Simulation summary

When K₆SO₅ in P31m is calculated with PBE+D2 (remark: doubtful: it includes the strain energy of another functional's geometry), the ΔH_mix relative to KS (P6̄2m) and KO (P6̄2m) is -9.675 meV per atom.